First-principles data

With rev-vdW-DF2, we obtain for Zr$_4$MoHfN$_6$ [Pm] (remark: doubtful: it includes the strain energy of another functional's geometry) a ΔH$_{mix}$ relative to HfZr$_2$N$_3$ (P21/m) and MoZr$_2$N$_3$ (P21/m) of -0.527 meV per atom.